DFT results

At the PBEsol level, B<sub>i</sub><sup>×</sup> in La2 Ru1 Si1 [R3m, no. 160] (28 atoms/cell) (remark: doubtful: the average over energy may be far from the value at the Fermi level itself, and can even change the other way) shows a DOS near E<sub>F</sub> (about ±0.4 eV) of 0.977 states/eV per atom.